Calculated properties

* zinc-blende SiC (3C, F-43m) with 6.25% As substitution on the Si sublattice (3.0×10²¹ dopants/cm³), periodic array of neutral dopants, at the undoped r2SCAN lattice, no spin-orbit coupling: DFT (r2SCAN) (remark: the same calculation in HSE06 missed its lab check) rigid-band electron optical effective mass of the undoped host at equal carrier density 0.413 m_e, unscreened plasma frequency ħω_p (rigid-band model of the undoped host, same electron density) 3.18 eV